First-principles data

Crystal & Symmetry & System & Theory & Computed direct gap Eg,dir [eV] \\
\hline
Pb4SeTe3 & P4/mmm & +3% equibiaxial strain in (110), other strain components zero & mTASK & 1.424 \\
Ag2AsNaSe4 & I-4 & cell parameters taken from Ag2CuAsSe4 & DFT-PBEsol & 0.293 \\